Computed values

We ran r²SCAN+rVV10 shifted to the HSE06 gap on Cs2Mg3S4 (Ibam) and found that its E_onset (direct absorption, α = 1/μm) is 4.82 eV, its computed onset–gap separation (E_onset − E_gap) is 0.28 eV, its E_onset (direct absorption, α = 10/μm) is 5.34 eV, its optical absorption coefficient for vertical transitions at a wavelength of 589 nm is 0.00 per μm and its theoretical maximum power conversion efficiency of a 0.5 μm thick solar cell from direct absorption is 0.0 %.
We ran r²SCAN+rVV10 shifted to the HSE06 gap on triclinic C14H18Br2I2N2 (P-1, #2) and found that its E_onset (direct absorption, α = 1/μm) is 4.01 eV, its computed onset–gap separation (E_onset − E_gap) is 0.51 eV, its E_onset (direct absorption, α = 10/μm) is 4.27 eV, its optical absorption coefficient for vertical transitions at a wavelength of 589 nm is 0.00 per μm and its theoretical maximum power conversion efficiency of a 0.5 μm thick solar cell from direct absorption is 0.2 %.
We ran r²SCAN shifted to the HSE06 gap on Y2AgF7 (R-3m) and found that its E_onset (direct absorption, α = 1/μm) is 5.95 eV, its computed onset–gap separation (E_onset − E_gap) is 1.25 eV, its E_onset (direct absorption, α = 10/μm) is 7.39 eV, its optical absorption coefficient for vertical transitions at a wavelength of 589 nm is 0.00 per μm and its theoretical maximum power conversion efficiency of a 0.5 μm thick solar cell from direct absorption is 0.0 %.
We ran r²SCAN shifted to the HSE06 gap on Tl2WO4 (P-3m1) and found that its E_onset (direct absorption, α = 1/μm) is 4.41 eV, its computed onset–gap separation (E_onset − E_gap) is 0.22 eV, its E_onset (direct absorption, α = 10/μm) is 4.44 eV, its optical absorption coefficient for vertical transitions at a wavelength of 589 nm is 0.00 per μm and its theoretical maximum power conversion efficiency of a 0.5 μm thick solar cell from direct absorption is 0.0 %.
When monoclinic BCF6K (P21/c, #14) is calculated with r²SCAN shifted to the HSE06 gap, the E_onset (direct absorption, α = 1/μm) is 9.56 eV, the computed onset–gap separation (E_onset − E_gap) is 0.36 eV, the E_onset (direct absorption, α = 10/μm) is 10.14 eV, the optical absorption coefficient for vertical transitions at a wavelength of 589 nm is 0.00 per μm and the theoretical maximum power conversion efficiency of a 0.5 μm thick solar cell from direct absorption is 0.0 %.
We ran r²SCAN shifted to the HSE06 gap with spin–orbit coupling on palmierite (K2O8PbS2) and found that its E_onset (direct absorption, α = 1/μm) is 5.59 eV, its computed onset–gap separation (E_onset − E_gap) is 0.25 eV, its E_onset (direct absorption, α = 10/μm) is 5.59 eV, its optical absorption coefficient for vertical transitions at a wavelength of 589 nm is 0.00 per μm and its theoretical maximum power conversion efficiency of a 0.5 μm thick solar cell from direct absorption is 0.0 %.
When trigonal AlCoO6Pa (P312, #149) is calculated with r²SCAN+U shifted to the HSE06 gap, the E_onset (direct absorption, α = 1/μm) is 2.90 eV, the computed onset–gap separation (E_onset − E_gap) is 0.07 eV, the E_onset (direct absorption, α = 10/μm) is 3.20 eV, the optical absorption coefficient for vertical transitions at a wavelength of 589 nm is 0.00 per μm and the theoretical maximum power conversion efficiency of a 0.5 μm thick solar cell from direct absorption is 5.5 %.
We ran r²SCAN shifted to the HSE06 gap on monoclinic BaGa2O4 (C2, #5) and found that its E_onset (direct absorption, α = 1/μm) is 4.82 eV, its computed onset–gap separation (E_onset − E_gap) is 0.05 eV, its E_onset (direct absorption, α = 10/μm) is 5.61 eV, its optical absorption coefficient for vertical transitions at a wavelength of 589 nm is 0.00 per μm and its theoretical maximum power conversion efficiency of a 0.5 μm thick solar cell from direct absorption is 0.0 %.